Simulation summary

crystal, symmetry, system, functional, remark, result
In4AlP2N3, No. 44, -, DFT-HSE06, doubtful: it includes the strain energy of another functional's geometry, E_form -0.1 eV per atom
ZnCdSn2O6 (zinc cadmium tin oxide), No. 146, -, DFT-r2SCAN, -, εs 15
Ti2TaSn intermetallic, No. 63, -, HISS, -, volume 18 Å^3/atom
MnHgSeTe, No. 156, -, DFT-r2SCAN, not the ground state, net magnetization 1.2 Bohr magnetons per atom
Cs2MoF5, P4/mmm, +1.5% biaxial strain in the (001) plane, DFT (LDA), not the ground state, maximum spin magnetic moment on a single atom 2.523 μ_B
PdCuZn intermetallic, No. 107, with the lattice vectors of PdAuZn, DFT-PBEsol, -, min. optical phonon freq. at Γ (imag. as negative) 113.5 cm-1
AgAuCuVTe4, No. 16, -, HISS, -, shear modulus (VRH average) 12.46 GPa; Young's modulus (Voigt–Reuss–Hill average) 31.86 GPa; highest Γ-point phonon frequency of the simulation cell 289.4 cm-1; energy relative to the composition-weighted average of Ag2CuVTe4 and Au2CuVTe4 in their P-42m forms -0.199 meV/atom; Voigt-Reuss-Hill Poisson ratio ν_VRH 0.278; isotropic aggregate VP 2.534 km/s
K2ZrH6, P-62m, -, DFT-PBEsol, -, bulk modulus B0 38 GPa